r2SCAN predicts that Ba2Sc2O5 [Pbam] has a depth of the in-gap state of the self-trapped hole of 1.35 eV and an E$_{ST}$ (hole) of 0.513 eV. r2SCAN gives Sr$_{2}$Hf$_{7}$O$_{16}$ [R-3] a depth of the in-gap state of the self-trapped hole of 1.81 eV and an E$_{ST}$ (hole) of 0.62 eV.